Computed values

Formula  Symmetry  Case  Method  Remark  Result
Al(C2H5)2(MeCp) adsorbed on Al-terminated D023-ZrAl3(110)  -  -  detailed balance with unit sticking on r²SCAN+rVV10//rev-vdW-DF2  the same calculation in rev-vdW-DF2 missed its lab check on binding energies; some starts fell apart, so it may be short-lived  log10 of the desorption rate constant in s⁻¹ (200 °C) 5.7; log10 of the desorption rate constant in s⁻¹ (300 °C) 7.9; log10 of the desorption rate constant in s⁻¹ (400 °C) 9.4
non-crystalline In–Ga–Zn oxide with [In]:[Ga]:[Zn] = 1:1:2  -  Zn atom (neighbours O at 1.89, 1.98, 2.04 and 2.07 Å; nearest metal Ga at 2.70 Å; 3.66 Å from the defect) at an O vacancy (charge +2; the missing O was bonded to 2 In and 1 Ga; nearest metals In at 2.3 Å, In at 2.3 Å, Ga at 3.2 Å, Ga at 3.3 Å and Ga at 3.3 Å)  LAK on r²SCAN geometries  such values missed their lab check; a learned potential made the glass; includes a lasting rearrangement of the glass  quadrupole coupling C_Q of ⁶⁷Zn -25.1 MHz; field-gradient asymmetry η 0.67
tetragonal HfSiO4  I4_1/amd, tetragonal  Al_Si–Si_Hf center, in its lowest form at each charge  HSE06  not checked against measurements  relaxation volume (charge -1, Fermi level at the valence band top) -2.6 Å³; relaxation volume (charge -1, Fermi level at the conduction band bottom) -6.5 Å³; slope of the formation energy with tensile biaxial strain in the (001) plane (charge -1, Fermi level at the valence band top) 283 meV/%; slope of the formation energy with tensile strain under uniaxial stress along [100] (charge -1, Fermi level at the valence band top, minimum over orientations) 90 meV/%; slope of the formation energy with tensile strain under uniaxial stress along [100] (charge -1, Fermi level at the valence band top, maximum over orientations) 179 meV/%
tin replacing one titanium atom 2.8 Å below the C54 TiSi2(131) surface terminated by silicon and titanium  -  axes a < b < c  BEEF-vdW on rescaled rev-vdW-DF2 geometries  the same calculation in rev-vdW-DF2 missed its lab check on pure metals  substitution energy (Sn taken from solid α-Sn, Ti returned to solid Ti) 4.41 eV; segregation energy (from the like site 4.6 Å deep, negative if this site is favored) 0.14 eV
one excess Bi atom in hydrogenated a-SiN at 20 at.% H  -  charge +2, mean over cells' lowest sites  r2SCAN  the glass is a bond-switching model; the guest binds to a flaw of the glass in some cells  Bader charge of Bi 1.23 e; net spin moment 1 μB
a-Ga-Zn-O (cation ratio Ga:Zn = 1:2)  -  O atom (neighbours Zn at 1.94 Å (which has 3 O), Ga at 1.95 Å (4 O), Zn at 2.02 Å (4 O), Zn at 2.14 Å (5 O); 3.47 Å from the defect) at an O vacancy (charge +2; the missing O was bonded to 1 Ga and 3 Zn; nearest metals Zn at 2.3 Å, Zn at 2.4 Å, Zn at 2.7 Å, Ga at 3.0 Å and Ga at 3.5 Å)  HSE06 ΔSCF on r²SCAN geometries  not checked against measurements; a learned potential made the glass; without the cell's charged background, about 0.2 eV higher per unit of positive charge  core-level O 1s binding-energy shift (relative to its element's mean in the defect-free film) 0.41 eV
wurtzite ZnO doped with In (12.5% of cation sites), charge-compensated by cation vacancies (6.25% of cation sites)  -  stress-free, one quasi-random Zn39In6O48 cell, uniform polarization reversal through the layered hexagonal structure  r²SCAN+rVV10  not checked against measurements  switching barrier 53.5 meV per formula unit; energy of the reversed state relative to the start, with the dopants left in place 6.8 meV per formula unit; spontaneous polarization (half the charge switched along c) 65.8 μC/cm²
(10-10)-oriented GaN with one Ga–OH bond per surface Ga and one N–H bond per surface N  -  etch step *Ga + *OH + HF(g) + NH3(g) → *Ga-F + H2O(g) + NH3(g) (HF turning OH into H2O, with NH3 as the proton's relay), 0.99 nm² cell  r²SCAN+rVV10  not checked against measurements  co-adsorption energy of both molecules before reaction (negative if bound) -1.46 eV; reaction energy (from the separated reactants to the separated products) -0.25 eV; reaction energy (from the separated reactants to the separated products, at the best site found) -0.25 eV; reaction energy (from the separated reactants to the adsorbed products, before desorption) -1.50 eV; desorption energy of both gaseous products 1.26 eV
the first intermediate in the aqueous cleavage of the Si-N bond of Si(OH)F2-NHSiH3 (a cluster model of silicon nitride) by HF with H3PO4  -  3 further explicit waters, etchant at 1 mol/L, its parts already together, associative path; at this point: adduct  B3LYP-D4/C-PCM  -  Si-N distance (bond to the leaving group) 1.755 Å
orthorhombic Al6Re  Cmcm, orthorhombic  C_i–Va_Al center, vacancy on the 8f Al site  PBEsol + defect scattering theory  not checked against measurements; only the initial slope, as a whole at.% may add far less  residual resistivity in the dilute limit (averaged over directions) 117 μΩ cm per at.%
C_3≡Si• defect near the interface of SiO2 on the polar faces of 4H-SiC  -  0.8 Å into the 4H-SiC from interface 1, the Si face, (0001), of 4H-SiC against SiO2, total charge 0, reaction: Si• + H2S → Si-SH + H  LC-ωPBE  one path at one site in one model; more than one step, with one saddle converged; not checked against measurements  energy of the transition state relative to the neutral dangling bond alone and H2S in the gas 2.52 eV
(101) surface of α-cristobalite SiO2 with a single-silanol density of 4.9 nm⁻²  -  Co atom (in a molecule with no bond to the surface; bonded to 5 C and Co; one of 2 alike) of intact adsorbed dicobalt hexacarbonyl tert-butylacetylene, coverage 0.61 per nm²  r²SCAN ΔSCF on r²SCAN+rVV10 geometries  not checked against measurements; less sure for a transition metal in a compound  core-level Co 2p3/2 binding-energy shift (relative to Co bonded to 5 C and Co in gaseous CCTBA) -0.34 eV; initial-state part of the Co 2p3/2 shift (relative to Co bonded to 5 C and Co in gaseous CCTBA) 0.21 eV; final-state (screening) part of the Co 2p3/2 shift (relative to Co bonded to 5 C and Co in gaseous CCTBA) -0.55 eV
amorphous In-Ga-Zn oxide (In:Ga:Zn = 2:1:3)  -  Zn atom (neighbours O at 2.01, 2.01, 2.04, 2.11 and 2.16 Å; nearest metal Zn at 2.92 Å; 2.62 Å from the defect) at interstitial H (charge +1; as a hydroxyl; nearest metals Zn at 2.3 Å, Zn at 2.5 Å, Zn at 2.5 Å, Zn at 2.6 Å and Ga at 2.8 Å)  r²SCAN ΔSCF  not checked against measurements; a learned potential made the glass; without the cell's charged background, about 0.2 eV higher per unit of positive charge  core-level Zn 2p binding-energy shift (relative to its element's mean in the defect-free film) -0.05 eV
added Re atom in a-MoN  -  relaxed from the largest voids, mean over sites  RPBE on r²SCAN geometries  not checked against measurements; a learned potential made the glass; the glass settled further at some sites  solution energy (against bulk Re) 1.22 eV
monoclinic (P21/c) HfO2 with Eu on 12.5% of the cation sites and compensating vacancies on 3.12% of the O sites  -  stress-free, one quasi-random Hf28Eu4O62 cell  HSE06 on r²SCAN+rVV10 geometries  not checked against measurements  energy relative to the polar Pca21 phase -38.5 meV per formula unit
interstitial F at the coincidence interface of C54 TiSi2(001) with N-terminated TiN(111)  -  most stable site, one solute atom per 1.38 nm², matched at 7:19 surface cells, rotated by 4.2°, TiN strained by -3.1% and -3.6%, with a the shortest axis and c the longest  r2SCAN  an idealized interface, with no sites tried inside the TiN  shortest F-Si distance from the solute 1.71 Å; shortest F-Ti distance from the solute 2.21 Å; Bader charge of the F solute -0.94 e; Voronoi volume of the F solute 13.8 Å³
H interstitial in amorphous In-Hf-O (In:Hf = 5:1)  -  charge -1, as a hydroxyl whose O is bonded to In at 2.25 Å, In at 2.31 Å, In at 2.36 Å, with the next O 1.96 Å from H  r2SCAN  a learned potential made the glass; this method's wavenumbers just missed their lab check  harmonic O-H stretch wavenumber 3538 cm-1; O-H bond length 0.976 Å; Bader charge of H 0.59 e
gaseous AsH(NEtMe)2  -  name: bis(ethylmethylamino)arsine  r²SCAN-D4//ωB97X-D3(BJ)  not checked against measurements; the ion is at best metastable  adiabatic electron affinity -0.23 eV; anion vertical detachment energy 0.95 eV
beta-Si3N4  -  O_i–O_i center, net spin 0 μB at charge -2 and 1 μB at charge -3, in a metastable form at charge -2  r2SCAN  a lower electronic state was found; one charge is never the lowest (negative U); the pair isn't bound at some charges; such energies were too low in their lab check  vertical photoionization energy (electron release from charge -3) 4.20 eV; vertical emission energy if radiative (hole capture at charge -3) 0.79 eV
non-crystalline In–Ga–Zn oxide with [In]:[Ga]:[Zn] = 3:1:1  -  In atom (neighbours O at 2.01, 2.14, 2.15 and 2.28 Å; H at 1.75 Å; nearest metal Ga at 2.97 Å; 1.75 Å from the defect) at an O vacancy with one H 2.7 Å away (charge -1; as H on metal; the missing O was bonded to 4 In; the metals nearest to the vacant site are In at 1.9 Å, In at 2.3 Å, In at 2.6 Å, In at 2.7 Å and In at 2.8 Å)  r2SCAN  not checked against measurements; a learned potential made the glass; it may ionize in a larger cell; metals trap two of the electrons, and in HSE06 such forms are almost never as stable as charge +1; without the cell's charged background, about 0.2 eV higher per unit of positive charge; with the core hole its sign may differ  initial-state In 1s binding-energy shift (relative to its element's mean in the defect-free film) -0.11 eV; initial-state In 1s binding-energy shift (relative to the same atom without the defect) -0.26 eV
adsorbate-free rutile-type SnO2(110)  -  ordered monolayer of the thiol C7H8S (R-SH → RS* + H*, R = benzyl, H* on a surface anion), 4.66 molecules per nm², 2 per cell  rev-vdW-DF2  not checked against measurements; sensitive to the slab's thickness  reaction energy per molecule (from the uncoated surface and the gas, negative if favourable) -1.64 eV; reaction energy per area (from the uncoated surface and the gas, negative if favourable) -7.6 eV/nm²
alpha-Al2O3  -  Ga_Al–Va_Al center, charge 0, spin 3/2, about C1 symmetry, nucleus: O with 3 Al at 1.87 to 1.94 Å, 3.23 Å from the atom with the most spin  HSE06  a state with opposed spins is lower; the ground state is unsure  isotropic ¹⁷O hyperfine coupling a -16.3 MHz; axial ¹⁷O hyperfine coupling b (A∥ = a + 2b) -40.6 MHz; quadrupole coupling eQVzz/h of ¹⁷O -13.1 MHz; field-gradient asymmetry η 0.22; net spin on the atom (in its Voronoi cell) 0.783 electrons; net s spin on the atom (in its PAW sphere) 0.012 electrons
gaseous ZrCl3(NiPr2)⁻  -  doublet, anion of: trichloro(diisopropylamido)zirconium  ωB97X-D3(BJ)  -  shortest Zr-Cl distance (center to ligand) 2.450 Å; longest Zr-Cl distance (center to ligand) 2.466 Å; Zr-N distance 2.030 Å; smallest Cl-Zr-Cl angle 101 degrees; largest Cl-Zr-Cl angle 133 degrees; smallest Cl-Zr-N angle 100 degrees
gaseous InH3(NHMe2)  -  name: (dimethylamine)trihydridoindium  G0W0@ωB97X-D3(BJ)//ωB97X-D3(BJ)  not checked against measurements  binding energy of occupied level 8 (counted from the highest, with levels of like energy grouped) 16.9 eV; binding energy of occupied level 9 (counted from the highest, with levels of like energy grouped) 17.9 eV; binding energy of occupied level 10 (counted from the highest, with levels of like energy grouped) 22.0 eV; binding energy of occupied level 11 (counted from the highest, with levels of like energy grouped) 23.3 eV; binding energy of occupied level 12 (counted from the highest, with levels of like energy grouped) 24.0 eV; binding energy of occupied level 13 (counted from the highest, with levels of like energy grouped) 29.6 eV